Simulation summary

1. ZnAs in Pbca, temperature: 600, carriers: electrons, doping: 19: DFT-r2SCAN second-best-axis μn at 600 K computed with AMSET 168 cm2/V·s, ratio of POP to total scattering rate for electrons in the pristine crystal at T = 600 K 92 %, electron POP scattering rate at 600 K (undoped crystal) 41.6 per ps, AMSET carrier mobility at an n-type doping level of 10¹⁹ cm⁻³ and T = 600 K 141 cm2/V·s, electrical conductivity σ calculated with AMSET for 10¹⁹ cm⁻³ electron doping at 600 K 226 S/cm, n-type PF_max at 600 K (AMSET, best axis) 57.0 μW/(cm K²)